First-principles data

When Ta2WCu in P4/nmm is calculated with DFT (r2SCAN), the density is 15.91 g/cm³, the energy above competing phases is 17 meV/atom, the cohesive energy is 6.99 eV/atom and the states at Fermi level is 0.55 per eV per atom.
We ran DFT (r2SCAN) on the Ti6N7(3-2-12) surface in R-3 and found that its work function is 3.37 eV.
We ran DFT (r2SCAN) on SiS4 in P-4c2 and found that its density is 1.33 g/cm³ and its cohesive energy is 3.62 eV/atom.
When Ni3Cd2Sn in P6/mmm is calculated with DFT (r2SCAN), the calculated band gap is 0.00 eV.
When Rb3VO4 in Pnma is calculated with DFT (r2SCAN), the net magnetic moment is 0.00 μB/atom.
When AgSi2P3 in Cc is calculated with hybrid DFT (HSE06), the calculated band gap is 0.88 eV.
When the Sn9Sb6OSe2(001) surface in P1 is calculated with DFT (r2SCAN), the surface energy is 0.22 J/m2.
When the Li3Bi3Te2O12(211) surface in Ia-3d is calculated with DFT (PBEsol), the surface energy is 0.97 J/m2.